Simulation summary

Within r2SCAN+rVV10+SOC, the (110) surface of CaPtH4 [Immm] (12.0 Å film) is found to have an ionization potential of 5.6 eV.

Within mBEEF, a (110)-oriented film of FrTlCl3 (around 8 angstroms thick, outermost chlorine swapped out for iodine) is found to have an ionization potential of 5.8 eV.